| crystal | space group | method | lowest Γ-point phonon frequency excluding acoustic modes (imaginary reported as negative) [cm^-1] |
|---|---|---|---|
| YRu2AsP | I4mm | r2SCAN | 82.01 |
| CoFe8Pt3 | P2/m | PBEsol | 55.93 |